bare Si(001)-2×1, band of the symmetric Si-Cl stretch of Cl bonded to Si (mixed with the Ge-Si stretch of Si bonded to three Cl and Ge; the higher in wavenumber of 2 such; one mode per cell) at the reacting site after the step SiHCl3(g) → SiCl3* + H* (at the two atoms of one dimer (bare Si and bare Ge)), 2.4 nm² cell
functional: PBEsol
remark: not checked against measurements; the product may have lower forms; rough, from few k-points
infrared intensity (per cell, summed over both in-plane directions): 190 km/mol

α-cristobalite SiO2(101) with 4.9 single silanols per nm², band of the rock of CH3 bonded to Si (the higher in wavenumber of 2 such; 2 modes per cell) at the reacting site after the step O-H* + SiMe3(NEt2) → O-SiMe2(NEt2)* + CH4, 1.6 nm² cell
functional: PBEsol
remark: not checked against measurements; the product may have lower forms
infrared intensity (per cell, field normal to the surface): 26 km/mol

hydroxylated α-Al₂O₃(0001) surface with 15.3 bridging OH groups per nm², band of the O-H stretch of hydrogen-bonded OH bonded to two Al and Hf (2 modes per cell) at the reacting site after the step O-H* + HfBr4 → O-HfBr3* + HBr, 1.4 nm² cell
functional: PBEsol
remark: not checked against measurements; the product may have lower forms
infrared intensity (per cell, field normal to the surface): 13 km/mol

bare ruthenium (0001) substrate, band of the rock of CH3 bonded to N (the highest in wavenumber of 3 such; one mode per cell) at the reacting site before the step SiMe3* → SiMe2* + Me* (earlier: SiMe3(NMe2) dissociates at its bond to NMe2), 1.0 nm² cell
functional: r²SCAN+rVV10
remark: not checked against measurements
infrared intensity (per cell, field normal to the surface): 2.2 km/mol

amorphous InGaZnO₄ with 6.9 OH/nm², band of the antisymmetric N-C stretch of CH3 bonded to N (mixed with the rock of CH3 bonded to N; one mode per cell) at the reacting site before the step O-H* + O-SiMe2(NMe2)* → (O)2SiMe2* + HNMe2 (earlier: SiMe2(NMe2)2 binds at O-H and loses NMe2 as HNMe2), 1.2 nm² cell
functional: r²SCAN+rVV10
remark: not checked against measurements; one small patch, and a learned potential made the glass
infrared intensity (per cell, field normal to the surface): 0.0 km/mol

β-Si3N4(0001) with 6.0 F and 6.0 NH per nm², band of the Si-F stretch of F bonded to Si (mixed with the antisymmetric Si-N stretch of NH bonded to two Si; motion of the slab's own bonds; 9 modes per cell), 1.5 nm² cell
functional: r²SCAN+rVV10
remark: not checked against measurements
infrared intensity (per cell, field normal to the surface): 280 km/mol